First-principles data

- LiAg2Cd (Fm-3m), (110) surface, 9.1 Å film: PBEsol+D3(BJ) (remark: doubtful: it includes the strain energy of another functional's geometry) surface energy 1.40 J m-2
- MnFeCo(100) surface (Fmm2, No. 42), 4.1 Å slab: PBE (remark: doubtful: it includes the strain energy of another functional's geometry) surface energy 2.48 J m-2
- silver subfluoride (Ag<sub>2</sub>F) (P-3m1, No. 164), (10-10) face, 10.2 Å slab: PBEsol surface energy 0.70 J m-2
- Ga3AlAs4 (Cm), (010) surface, 6.1 Å film: PBE+D3(BJ) (remark: doubtful: it includes the strain energy of another functional's geometry) surface energy 0.90 J m-2
- FeB-type TiSi (Pnma), (100) surface, 13.1 Å film: r2SCAN (remark: doubtful: it includes the strain energy of another functional's geometry) surface energy 2.45 J m-2
- PdNiSi2 (P21/m), (001) surface, 11.9 Å film: MACE-MPA-0 (machine-learned potential) surface energy 1.56 J m-2
- NiS<sub>2</sub>(001) surface (Pnma, No. 62), 8.3 Å slab: PET-OMat-S (machine-learned potential) surface energy 0.34 J m-2
- CdSb (Pbca), (010) surface, 8.2 Å film: PET-OMAD-S+D3(BJ) (machine-learned potential) surface energy 0.71 J m-2
- orthorhombic ZnGeN<sub>2</sub>(100) surface (Pna2<sub>1</sub>, No. 33), 13.8 Å slab: PBE surface energy 1.53 J m-2
- Cu<sub>2</sub>NiSn(100) surface (Ama2, No. 40), 6.5 Å slab: PBE surface energy 1.00 J m-2
- ZrPtGe<sub>2</sub>(100) surface (Pmn2<sub>1</sub>, No. 31), 6.2 Å slab: PBE surface energy 1.13 J m-2
- Fe<sub>6</sub>Co<sub>5</sub>Ni(010) surface (Cmmm, No. 65), 17.8 Å slab: r2SCAN+rVV10 (remark: doubtful: it includes the strain energy of another functional's geometry) surface energy 2.88 J m-2
- NbW (Cmme), (001) surface, 9.2 Å film: MACE-MPA-0 (machine-learned potential) surface energy 2.43 J m-2
- zinc-blende ZnO(110) surface, 6.5 Å slab: PBE surface energy 0.86 J m-2
- Na<sub>3</sub>YCl<sub>6</sub>(11-20) surface (R-3, No. 148), 14.1 Å slab: PET-MAD-S 1.6 (machine-learned potential) surface energy 0.31 J m-2
- LaNiSnH2 (P63/mmc), (11-20) surface, 8.9 Å film: r2SCAN surface energy 1.21 J m-2